Formula & Space group & Theory & Remark & Heat of formation [eV atom⁻¹] \\
\hline
Au5Zn4Pb & P4/mmm & DFT (r2SCAN) & - & -0.16 \\
ordered Hf2.5Ti1.5Ta3 & Pm & hybrid DFT (HSE06) & doubtful: it includes the strain energy of another functional's geometry & 0.13 \\